Computed values

Q: What does ωB97X-D3(BJ) give for gaseous W(CO)5(OH2) (name: aquapentacarbonyltungsten)?
A: The largest C-W-O angle is 178 degrees.